Simulation summary

## Cs2SnBr3ClI2 (space group Fmm2)
hybrid DFT (HSE06) results
density: 4.117 g/cm³
mean distance to the nearest neighbour: 2.941 Å
lattice constant a: 11.11 Å
lattice constant b: 11.56 Å
lattice constant c: 11.47 Å
mean distance from Br to its nearest neighbour: 2.635 Å

## Sc6Ga2N (space group Fm-3m)
HSE12s results
density of states within about 0.4 eV of the Fermi level: 0.773 states/eV per atom

## Nb5In2 (space group C2/m), (001) facet, film thickness 14.7 Å
WC results
density of states within about 0.2 eV of the Fermi level: 0.982 states/eV per atom

## SrPdSb (space group P6_3/mmc)
DFT (r2SCAN) results
density of states within about 0.4 eV of the Fermi level: 0.661 states/eV per atom

## Y2Cu2Ga (space group Cmmm)
DFT (r2SCAN) results
volume: 19.9 Å³/atom

## In4NP2As (space group Cm), (010) facet, film thickness 10.1 Å
DFT (r2SCAN) results
calculated band gap: 0.76 eV

## TaW3Si8 (space group C2/m)
PET-OMat-S (machine-learned potential) results
volume: 13.9 Å³/atom

## Y2Sc3GaN6 (space group C2/m), (100) surface, 13.7 Å film
DFT-PBEsol results
surface energy: 0.95 J/m2

## CdAs2 (space group I4_122), Pd-for-Cd substitution, sublattice concentration 1/16
DFT-PBEsol results
substitution energy: 0.73 eV

## CaNi3CuB (space group P6/mmm), Co substituting for Cu, 1 in 6
DFT (r2SCAN) results
lattice constant a: 5.057 Å
lattice constant c: 6.757 Å
mean distance from the doped site to its 6 nearest neighbours: 2.470 Å
change in volume per atom: -0.079 %

## InGaAl4SbAs5 (space group Cm)
DFT-PBEsol results
formation energy: -0.29 eV/atom

## AgAlSiTeSe3 (space group P1)
hybrid DFT (HSE06) results
density: 4.724 g/cm³
mean distance to the nearest neighbour: 2.395 Å
lattice constant a: 5.851 Å
lattice constant b: 6.024 Å
lattice constant c: 6.626 Å
mean distance from Te to its 3 nearest neighbours: 2.636 Å

## Sn2GeSi2 (space group P1), neutral antisite Sn on the Ge sublattice (next to 2 Si and 2 Sn), 30-atom supercell, referenced to the pure elements
r2SCAN+SOC results
remark: doubtful: it includes the strain energy of another functional's geometry
formation energy: 0.06 eV

## ZrTiPt2Si2 (space group P-4m2)
PBEsol+DMFT results
largest lasting moment of a d shell in the paramagnet: 0.000 μB
largest instantaneous moment of a d shell: 1.565 μB

## PtNiCu6 (space group C2/m), (010) facet, film thickness 5.5 Å
DFT-PBEsol results
remark: doubtful
density of states within about 0.2 eV of the Fermi level: 0.622 states/eV per atom

## H6AlO4I (space group C2/c)
evGW@r2SCAN results
calculated widest gap near the Fermi level: 7.749 eV
calculated gap between filled and empty levels: 7.749 eV